HSE gives Ga(SH)S (space group Pna21) a calculated least direct gap of 3.79 eV and a calculated band gap with spin-orbit coupling of 3.79 eV.
HSE gives K2AuO2 (space group I4/mmm) a calculated least direct gap of 1.73 eV and a calculated band gap with spin-orbit coupling of 1.47 eV.
r²SCAN predicts that LaSiAs3 (space group Pna21) has an electron density of states mass of 1.0 m_e, an effective density of conduction states at 300 K of 2.6e+19 per cm³, a distance to the next conduction band of 0.00 eV, a hole mass of 0.68 m_e, a hole density of states mass of 1.3 m_e and an effective density of valence states at 300 K of 3.9e+19 per cm³.
As measured, TiNb2O7 (monoclinic, C2/m) has a density of 4.34 g/cm³. r²SCAN gives titanium niobium oxide (space group Cm) a density of 4.28 g/cm³.